HSE06+D3(BJ) predicts that a neutral Se-on-Te antisite (site 2 of 3) in Ta2Pt2Se5Te3 [P3m1] (36-atom cell, from the pure elements) (remark: doubtful: it includes the strain energy of another functional's geometry) has a formation enthalpy of -0.48 eV.